When the reaction [C4H9S]* + HfI4 → I* + [C4H9S]HfI3 at a full inhibitor layer of butanethiol (bound by BuSH → C4H9S* + ½ H2; 5.7 per nm²) on bare (0001) face of ruthenium (1.57 nm² cell, gas at 10 Pa) is calculated with transition-state theory on r²SCAN+rVV10 (remark: not checked against measurements; a higher saddle may lie on the way; an inhibitor lifts off the surface, over an unknown barrier; from a constrained structure, not a true saddle; includes a rearrangement of the surface; the top may be a constrained point on the way into the layer; with estimated vibrations), the Arrhenius activation energy at 250 °C, relative to the adsorbed state is 2.39 eV, the log10 of the prefactor of the reaction from the adsorbed state in s⁻¹ at 250 °C is 12.4, the log10 of the surface reaction rate constant relative to the adsorbed state, k in s⁻¹, T = 250 °C is -10.7, the log10 of the rate constant of the reverse reaction in s⁻¹ at 250 °C is -10.7 and the base-10 logarithm of the reactive sticking coefficient, 250 °C is -25.1. We ran transition-state theory on r²SCAN+rVV10 on the reaction MoCl5 → MoCl4* + Cl* at a full inhibitor layer of butylsilane (bound by SiH3(nBu) + H* → SiC4H11* + H2; 2.7 per nm²), less one molecule per cell, on OH-terminated amorphous Al2O3 (7.2 OH nm⁻²) (1.11 nm² cell, gas at 10 Pa) (remark: not checked against measurements; from a constrained structure, not a true saddle; one patch of a glass that a learned potential made; the constraint may raise the top; the slab has a lower form; with estimated vibrations) and found that its log10 of the prefactor of the reaction from the adsorbed state in s⁻¹ at 400 °C is 11.9 and its log10 of the surface reaction rate constant relative to the adsorbed state, k in s⁻¹, T = 400 °C is 8.3.